Computed values

Calculations on B1 HfC (1 1 0) (6.6-Å-thick slab) with GGA-PBE yield a computed band gap of 0.00 eV.
With GGA-PBE, we obtain for PtCoW2P2 [Pmn21, #31] a volume of 13.6 Å³ per atom.
Calculations on In3GaSe4 [Cm] with HSE06@PBE yield a computed smallest direct gap of 0.873 eV.
Calculations on a neutral oxygen self-interstitial (O_i) in wurtzite ZnO (zinc-rich, 36 atoms/cell) with PW91 (remark: doubtful: it includes the strain energy of another functional's geometry) yield a defect formation energy of 4.82 eV.
With r²SCAN, we obtain for zinc replacing aluminum (Zn_Al) (site 3 of 4) in Al4MoTi [Amm2, #38] (1 out of 24) a substitution energy of 0.30 eV.
With GGA-PBEsol, we obtain for the (110) surface of Ta [Im-3m] (13.9 Å film) a mean distance to the nearest neighbour of 2.790 Å, a distance between the film's outermost nuclei of 11.41 Å and a shortest distance between two atoms of 2.764 Å.
Calculations on Sb2SSeTe [P21/m, #11] with SevenNet-0 (machine-learned potential) yield a volume of 31.4 Å³ per atom.
With GGA-PBEsol, we obtain for 2H-ZnSe (11-20) (4.0-Å-thick slab) an ionization potential of 6.02 eV. As measured, ZnSe (phase not stated) has an ionisation energy of 6.82 eV (photothreshold).
With GGA-PBEsol, we obtain for Al3Ni2Co [P-3m1, #164] a density of states within about 0.2 eV of the Fermi level of 0.643 states/eV per atom.
Calculations on Cu3InO2 [P2, #3] with GGA-PBE yield a volume of 16.2 Å³ per atom.
Calculations on a neutral Sn-on-Cu antisite in SnCuO2 [P4mm] (32-atom cell, from the pure elements) with PET-OMAD-S (machine-learned potential) (remark: doubtful: it includes the strain energy of another functional's geometry) yield a defect formation energy of -1.75 eV.
Calculations on Al2CuNi (1 1 0) [P4/mmm, #123] (10.2-Å-thick slab) with LDA (remark: doubtful: it includes the strain energy of another functional's geometry) yield a surface energy of 1.60 J/m².